tetraarsenic triselenide (As4Se3) (R-3m, #166), Sn-for-As substitution (SnAs) (3-fold site), 1 in 16 by r2SCAN+D3(BJ) => lattice constant a 3.794 Å, cell length c 38.63 Å, average distance from the impurity site to the 3 nearest atoms 2.677 Å, per-atom volume change ΔV/V0 0.433 %
hafnium nitride (HfN) (P6_3/mmc, #194) by r²SCAN => lattice constant a 3.133 Å, cell length c 5.415 Å
PdTl2F6 (Fm-3m, #225) by HSE06 => lattice constant a 8.793 Å, crystallographic density Dx 6.148 g/cc, avg. NN distance rNN 2.174 Å, smallest interatomic separation 1.903 Å
magnesium tetraboride (MgB4) (Pnma, #62), Se-for-Mg substitution (SeMg), 1 in 8 by r²SCAN => lattice constant a 5.500 Å, b lattice parameter 4.385 Å, cell length c 7.532 Å, average distance from the impurity site to the 5 nearest atoms 2.419 Å, per-atom volume change ΔV/V0 2.259 %
ordered BaMg2Sn1.5Ge0.5 (C222, #21), Ag-for-Mg substitution (AgMg) (site 3 of 3), 1 in 12 by r²SCAN => lattice constant a 6.828 Å, b lattice parameter 6.818 Å, cell length c 12.10 Å, average distance from the impurity site to the 5 nearest atoms 2.790 Å, per-atom volume change ΔV/V0 -0.579 %
β-bismuth tetratitanate, Zr-for-Ti substitution (ZrTi) (site 2 of 2), 1 in 8 by PBEsol => lattice constant a 14.87 Å, b lattice parameter 3.784 Å, cell length c 10.23 Å, average distance from the impurity site to the 6 nearest atoms 2.073 Å, per-atom volume change ΔV/V0 2.752 %
HfNb6Mo2, (001) film, about 9 Å thick (on the ordered crystal's own axes) by PBEsol => lattice constant a 3.239 Å, b lattice parameter 10.40 Å, avg. NN distance rNN 2.676 Å, thickness t measured between outermost atomic centres 7.785 Å
zirconia (ZrO2), (110) slab, about 7 Å thick by PBEsol => lattice constant a 5.658 Å, b lattice parameter 10.66 Å, avg. NN distance rNN 1.995 Å, thickness t measured between outermost atomic centres 5.868 Å
Mn3Fe4 (I4mm, #107) by PBEsol (remark: doubtful) => lattice constant a 2.435 Å, cell length c 24.53 Å, crystallographic density Dx 8.868 g/cc, avg. NN distance rNN 2.428 Å, smallest interatomic separation 2.410 Å
ordered Ti2Sn0.5Si0.5N (P-6m2, #187), As-for-N substitution (AsN), 1 in 8 by r²SCAN => lattice constant a 3.130 Å, cell length c 13.14 Å, average distance from the impurity site to the 6 nearest atoms 2.357 Å, per-atom volume change ΔV/V0 4.951 %
NiIn5 (I4/mcm, #140), Ge-for-In substitution (GeIn) (10-fold site), 1 in 20 by r²SCAN => lattice constant a 6.989 Å, cell length c 10.77 Å, average distance from the impurity site to the 10 nearest atoms 2.920 Å, per-atom volume change ΔV/V0 -1.060 %
ordered W0.25Mo0.75S0.75Se1.25 (Pm, #6) by r2SCAN+D3(BJ) => lattice constant a 5.626 Å, b lattice parameter 3.251 Å, cell length c 12.84 Å
La6Al2NO (Fm-3m, #225), Ga-for-Al substitution (GaAl), 1 in 8 by r²SCAN => lattice constant a 10.13 Å, average distance from the impurity site to the 12 nearest atoms 3.575 Å, per-atom volume change ΔV/V0 -0.211 %
D022 VPt3 (I4/mmm), Hf substituting for V, 1 in 9 by r²SCAN => lattice constant a 3.877 Å, cell length c 7.934 Å, average distance from the impurity site to the 12 nearest atoms 2.799 Å, per-atom volume change ΔV/V0 1.169 %
W3Al (Pm-3n), Cd substituting for Al, 1 in 8 by r²SCAN => lattice constant a 4.992 Å, average distance from the impurity site to the 12 nearest atoms 2.832 Å, per-atom volume change ΔV/V0 0.877 %
cadmium diarsenide (CdAs2) (I4_122, #98), Cl-for-As substitution (ClAs), 1 in 16 by r²SCAN => lattice constant a 7.986 Å, cell length c 4.709 Å, average distance from the impurity site to the 4 nearest atoms 3.054 Å, per-atom volume change ΔV/V0 -1.612 %
Ir8Co (I4/mmm) by PBEsol => lattice constant a 8.049 Å, cell length c 3.795 Å, crystallographic density Dx 21.57 g/cc, avg. NN distance rNN 2.667 Å, smallest interatomic separation 2.663 Å
ordered YTe0.5S0.5 (P6_3/mmc, #194), N-for-S substitution (NS), 1 in 8 by r²SCAN => lattice constant a 4.027 Å, cell length c 13.95 Å, average distance from the impurity site to the 6 nearest atoms 2.513 Å, per-atom volume change ΔV/V0 -1.742 %
ordered Ga0.8Al0.2As (I-4m2, #119), Te-for-As substitution (TeAs) (site 1 of 3), 1 in 15 by r²SCAN => lattice constant a 4.040 Å, cell length c 28.59 Å, average distance from the impurity site to the 4 nearest atoms 2.702 Å, per-atom volume change ΔV/V0 2.455 %
Ag2GaBSe4 (I-4), Hg substituting for Ga, 1 in 4 by r²SCAN => lattice constant a 5.862 Å, cell length c 10.39 Å, average distance from the impurity site to the 4 nearest atoms 2.643 Å, per-atom volume change ΔV/V0 1.656 %
TiPdGe (P-62m, #189), Ag-for-Ge substitution (AgGe) (next to 6 Pd and 3 Ti), 1 in 9 by r²SCAN => lattice constant a 6.621 Å, cell length c 3.725 Å, average distance from the impurity site to the 9 nearest atoms 2.678 Å, per-atom volume change ΔV/V0 1.107 %
YHBrI (P-6m2, #187), Hf-for-Y substitution (HfY) (site 2 of 2), 1 in 8 by r2SCAN+D3(BJ) => lattice constant a 3.866 Å, cell length c 14.81 Å, average distance from the impurity site to the 3 nearest atoms 2.023 Å, per-atom volume change ΔV/V0 -1.631 %
BAl4PSb4 (Cm) by r²SCAN => lattice constant a 7.168 Å, b lattice parameter 4.141 Å, cell length c 17.28 Å, crystallographic density Dx 4.164 g/cc, avg. NN distance rNN 2.471 Å, average distance between each Sb atom and its closest neighbour 2.497 Å
Na3Tl2Br5 (C2/m, #12) by HSE06 => lattice constant a 15.74 Å, b lattice parameter 4.440 Å, cell length c 11.28 Å, crystallographic density Dx 4.539 g/cc, avg. NN distance rNN 2.995 Å, conventional-cell β 125.5 degrees